First-principles data

Formula	Space group	System	Method	Result
MgAu2F12	P-4m2, #115	-	B3LYP	calculated band gap Eg 3.54 eV
BaNbAs2	R-3m	on the lattice of BaNbP2	HSE06	calculated band gap Eg 0.00 eV
Cu2AuSn4	R-3m, #166	at 2.5 gigapascals	r²SCAN	density of states within about 0.2 eV of the Fermi energy 0.358 states/eV per atom
Ru6Al4SiGe	C2/m, #12	+1% strain along the [100] axis, no transverse cell relaxation	r²SCAN	mean distance to the closest neighbouring atom 2.547 Å; minimum first-shell distance around Si 2.505 Å; maximum first-shell bond length around silicon 2.591 Å